According to r2SCAN, La3CoO6 (Cmc21) has a largest spin moment on one atom of 2.910 μB.
According to r2SCAN, TlCrOF3 (P21) has a largest spin moment on one atom of 2.310 μB.
According to PBE, LiNiSi4 (I4/mcm) has a largest spin moment on one atom of 0.000 μB.
According to PBE+U, MnZnO2 (P3m1) (AFM, alternating (10-10) planes) has a largest spin moment on one atom of 4.403 μB.
At the PBE+U level, CoMnO3 (R-3) shows a largest spin moment on one atom of 2.960 μB.
At the optB86b-vdW+U level, Li2MnN2 (P-3m1) (uniaxial [1-100] strain of +1.5%, laterally clamped) shows a largest spin moment on one atom of 3.326 μB.
At the PBE level, Co3Pt3C (Fd-3m) shows a largest spin moment on one atom of 1.880 μB.
According to PBE+U, Cu6MnO8 (Fm-3m) has a largest spin moment on one atom of 4.390 μB.